Calculated properties

monoclinic InSbS₄ [P2/m], two-dimensional crystal, 1 ML by r²SCAN+rVV10 -> electron affinity (EA) 5.89 eV
monoclinic BaAg₂SiSe₂Te₂ [C2], (100) surface plane, 7.3 Å slab by hybrid DFT (HSE06) -> electron affinity (EA) 3.32 eV
tetragonal MgCu₂GeSe₄ [I4̄2m], (100) surface plane, 14.3 Å slab by hybrid DFT (HSE06) -> electron affinity (EA) 5.09 eV
monoclinic Rb₂Se₅ [C2/m], (010) surface plane, 12.7 Å slab by MGGAC -> electron affinity (EA) 3.13 eV
Mg8SiSn3, (111) film, about 12 Å thick, with Cd for the outermost Mg by HISS+SOC -> electron affinity (EA) 3.60 eV
α-magnesium sesquicarbide, (100) surface plane, 15.8 Å slab by TASK -> electron affinity (EA) 2.15 eV
monoclinic In₂Al₃P₄Sb [Cm], (010) surface plane, 4.1 Å slab by HISS -> electron affinity (EA) 3.42 eV
AgZn2BO4 [I-42m], (100) surface, 9.5 Å film by DFT (LDA) -> electron affinity (EA) 6.01 eV
monoclinic Ba₂SiO₂S₂ [P2₁/m], (010) surface plane, 15.1 Å slab by hybrid DFT (HSE06) -> electron affinity (EA) 1.66 eV
MgCd4Se5, (010) film, about 9 Å thick ({110} on the underlying cubic axes), with Te for the outermost Se by GAM -> electron affinity (EA) 3.71 eV
monoclinic ordered GeS₀.₂₅Se₀.₇₅ [P2₁/m], two-dimensional crystal, thickness of 2 layers by DFT (LDA) -> electron affinity (EA) 3.94 eV
orthorhombic Ag₂GeSSe₂ [Cmc2₁], (100) surface plane, 18.2 Å slab by DFT (LDA) -> electron affinity (EA) 5.07 eV
As₂S₂Se, two-dimensional crystal by DFT (r2SCAN) -> electron affinity (EA) 3.54 eV
KCdBiCl6 [P312], (11-20) surface, 3.5 Å film by HSE12s -> electron affinity (EA) 4.02 eV
monoclinic Cs₂PbSn₂Te₄ [C2/m], (010) surface plane, 8.8 Å slab by hybrid DFT (HSE06) -> electron affinity (EA) 3.31 eV
AgAuCl4 [C2/c], sheet, 2 layers by optB88-vdW -> electron affinity (EA) 6.05 eV